r²SCAN on HSE06 geometries gives the O_N–v_N pair in Si₂N₂O (space group #36) (charge -1, spin 1/2, about C1 symmetry, nucleus: N with 3 Si at 1.69 to 1.88 Å, 1.88 Å from the atom with the most spin) a quadrupole coupling eQVzz/h of ¹⁴N of -1.98 MHz and a net spin on the atom (in its Voronoi cell) of 0.075 electrons.